Computed values

Crystal	Method	Remark	Activation barrier from the adsorbed reactant [eV]
decomposition of surface-bound SiClCH3 to SiCH3* and Cl* on Ru/Si-terminated CsCl-type RuSi (110)	r2SCAN+rVV10//rev-vdW-DF2	the same calculation in rev-vdW-DF2 missed its lab check	0.47